formula & space group & method & result \\
\hline
Pt4AgGe(001) surface & #2 & RPBE & adsorption energy of atomic oxygen at the GGA-RPBE level 2.40 eV; E_ads of OOH (RPBE) 4.37 eV; RPBE-calculated ΔE_ads(O) − ΔE_ads(OOH) -1.97 eV \\
LiPdZrTe4 & #156 & r2SCAN+rVV10 & V/N 26 Å³/atom \\